Calculations on the reaction Mo(PhEt)2* + O* → Mo(PhEt)* + cyclo[C(CH2CH3)(O)CHCHCHCHCH]* on Mo(321) precovered with 7.8 O per nm² (1.67 nm² cell, PhEt: ethylbenzene) with harmonic transition-state theory on optB88-vdW//rev-vdW-DF2 (remark: the same calculation in rev-vdW-DF2 missed its lab check on clean surfaces' barriers; a pose with a barely broken bond is lower; an adsorbate's ring lies on the surface, and has nearly left its metal; an adsorbed state may be short-lived; the layer rearranges into a higher form than its reference, and a lower one may exist; the barrier may be far too high, as the path may not begin at the reactant's lowest pose; the path may rise further; the barrier may be too low, as DFT didn't follow the whole path; a lower path may have been missed; only an estimate, as no saddle converged; may be too fast, as any rise to the separated fragments isn't counted) yield a log10(kf/s⁻¹) at 200 °C, per site at unit coverages of -32.1, a log10(kf/s⁻¹) at 300 °C, per site at unit coverages of -24.6 and a log10(kf/s⁻¹) at 400 °C, per site at unit coverages of -19.3.
Calculations on one impact of a neutral 5 eV F atom on clean TiN(100) (normal incidence, impact parameter 1.08 Å to a topmost N and 1.12 Å to Ti at 0.2 Å below the top, T = 0 K) with r2SCAN molecular dynamics (remark: the total energy wasn't well conserved; one trajectory, not a mean) yield a maximum recoil energy of any Ti target atom of 2.63 eV and a maximum recoil energy of any N target atom of 1.61 eV.
With rev-vdW-DF2//r2SCAN+rVV10, we obtain for initially bare Si₀.₅Ge₀.₅(100)-p(2×2) with buckled dimers after adsorption of 6.5 F per nm² (cell area 1.23 nm²) (remark: a rebuilt layer, which a real surface needn't reach; one random arrangement of the alloy; r2SCAN+rVV10 missed its lab check on level shifts) a shift of the vacuum level from the unmodified surface, relative to the potential deep in the slab of 0.96 eV.
With rev-vdW-DF2, we obtain for the band of the C-C stretch of CH3 bonded to C (mixed with the rock of CH3 bonded to C; the 2nd highest in wavenumber of 3 such; one mode per cell) at the reacting site before the step O-H* + O-SiH2(NHtBu)* → (O)2SiH2* + tBuNH2 (earlier: SiH2(NHtBu)2 binds at O-H and loses NHtBu as tBuNH2) on a-InGaZnO₄ with 6.9 surface OH sites per nm² (simulation cell of 1.2 nm²) (remark: such values missed their lab check in r2SCAN+rVV10; one small patch, and a learned potential made the glass) a harmonic wavenumber of 894 cm⁻¹.
With r2SCAN-D4/SMD//B3LYP-D4 with no outer waters, we obtain for the displacement of one H₂O from aqueous [La(H₂O)₉]³⁺ by SO₄²⁻ to form [La(SO₄)(H₂O)₈]⁺ (ligand, in any protonation state: sulfate) (remark: the same calculation in ωB97M-V/SMD missed its lab check; the method's mean absolute error on like measurements is 10.1 log units) a base-10 logarithm of the binding constant K at 25 °C of 9.1.
Calculations on the N–Ti complex (N_O–Ti_In) in c-In₂O₃ (charge 0, C1 symmetry, local vibrational mode: the 3rd highest of 3, mostly of atoms other than the defect's N, in a phonon gap) with DFT-r2SCAN (remark: the structure may be metastable in r2SCAN; may lie within the host's longitudinal optical band) yield a fractional contribution to the kinetic energy of the mode from one oxygen atom located 2.73 Å from the defect nitrogen of 0.15, a squared amplitude of the normalized mass-weighted eigenvector on a Ti atom 1.85 Å from the defect N of 0.15, a kinetic energy distribution (KED) fraction for one oxygen atom in the vicinity of the defect of 0.14, a kinetic energy distribution (KED) fraction for one indium atom in the vicinity of the defect of 0.09 and a fractional contribution to the kinetic energy of the mode from one indium atom located 2.26 Å from the defect nitrogen of 0.03.
Calculations on the Nb–Sc complex (Nb_Zr–Sc_Zr) in baddeleyite (ZrO₂) (most stable geometry for each charge state) with DD-r2SCAN (remark: not checked against measurements) yield an Ω_rel at q = 0 of -4.6 Å3, a strain derivative of the formation energy in charge state 0 under tensile biaxial strain in the (001) plane of 94 meV/% and a dE_f/dε (uniaxial stress ∥ [100], tensile ε > 0, q = 0) of 25 meV/%.
Calculations on the second intermediate in the aqueous oxidation of the Si-Si bond of Si(OH)3-SiH(SiH3)2 (a cluster model of silicon) by peracetic acid (3 further explicit waters, etchant at 1 mol/L, multistep oxidation; at this point: adduct) with B3LYP-D4/C-PCM yield a distance between the central Si and the leaving Si of 2.360 Å.
Calculations on CHCHCHCHCCH adsorbed on Ir(100) with optB88-vdW//rev-vdW-DF2 (remark: the same calculation in rev-vdW-DF2 missed its lab check) yield a formation energy w.r.t. CH₄(g) + H₂(g) of 4.08 eV.
Calculations on an ordered monolayer of the carboxylic acid C11H5F17O2 (R-COOH → RCOO* + ½ H2, R = 1H,1H,2H,2H-perfluorodecyl) on bare CoSi2(111), ending in a Si-Co-Si trilayer with r2SCAN+rVV10 on rev-vdW-DF2 geometries (remark: not checked against measurements; a small difference, which magnifies errors) yield a grafting energy per additional molecule between grafting densities of 2.34 and 2.73 nm⁻² (negative = favourable) of -1.2 eV and a grafting energy per additional molecule between grafting densities of 2.73 and 3.28 nm⁻² (negative = favourable) of -3.1 eV.
With rev-vdW-DF2, we obtain for the band of the symmetric Ge-Cl stretch of Cl bonded to Ge (mixed with the Ge-Si stretch of Si bonded to Ge and three Si; motion of the slab's own bonds; one mode per cell) at the reacting site after the step GeCl4(g) → GeCl3* + Cl* (at two bonded surface atoms (bare Si and bare Si)) on H-terminated Si(110) (apart from the reaction site) (simulation cell of 1.3 nm²) (remark: not checked against measurements; the product may have lower forms; less sure, as it couples to atoms that were held) an out-of-plane IR intensity per cell of 6.6 km/mol.
With PBEsol ΔSCF on r2SCAN+rVV10 geometries, we obtain for a surface O atom (bonded to H and Si, and to Cu of the adsorbate; level with the adsorbate-free surface's top heavy atom) beside the adsorbed product of the step O-H* + Cu(dmap)2 → O-Cu(dmap)* + Hdmap (dmap = 1-dimethylamino-2-propoxo) on (101) face of alpha-cristobalite SiO₂ carrying 4.9 hydroxyls per square nanometre as single silanols (surface coverage 0.61 nm⁻²) (remark: its lab check passed, but had no case like this; the product may have lower forms) a binding energy Eb of the oxygen 1s level with respect to the vacuum level of the surface without adsorbates (calibrated to one measured line) of 538.79 eV and an O 1s relative binding energy (substrate line set to zero) of 0.84 eV.
Calculations on the substitutional-interstitial Co-O pair (Co on the Al site) in Al (space group Fm3̄m) (108-site cell, d_pair = 3.37 Å, 2 host neighbors in common, CN(O–Al) = 4) with RPBE on rescaled r2SCAN geometries (remark: not checked against measurements; too high if the lone guest has a lower state with a moment; may not be converged with the k-mesh) yield a binding energy of the complex (positive if association is favoured) of 0.010 eV.
Calculations on a Zn atom (bonded to 5 O; 3.77 Å from the defect) at interstitial H (charge -1; as H on metal; nearest metals Zn at 1.6 Å, Zn at 1.7 Å, Zn at 2.0 Å, Zn at 2.7 Å and Zn at 3.4 Å) in Ga-Zn-O in the amorphous phase (Ga:Zn at. ratio 1:2) with LAK on r2SCAN geometries (remark: such values missed their lab check; a learned potential made the glass; usually not the lowest form at this charge) yield a zinc-67 quadrupolar coupling C_Q of 7.5 MHz.
With TASK, we obtain for H_i in the interface region of Al₂O₃ on In-terminated InAs(001) (2.1 Å into the InAs from interface 2, the lower cation-terminated (001) face of InAs against Al2O3, bonded to 1 As at charge +1, bonded to 1 In at charge -1) (remark: one site in one model; one charge is only metastable; includes a wider rearrangement of the stack; not converged with the cell's size; the same calculation in HSE06 missed its lab check) an ε(+1/-1) − E_VBM, InAs of 0.61 eV.
With RPBE//rev-vdW-DF2, we obtain for the reaction Ru(C2H5)(Cp)* → Ru(Cp)* + C2H5* on Ru(10-11) (remark: an adsorbate's ring lies on the surface, and has nearly left its metal; the barrier may be too low, as DFT didn't follow the whole path; the barrier may be far too high, as the path may not begin at the reactant's lowest pose) an activation barrier relative to the adsorbed reactant of 0.68 eV.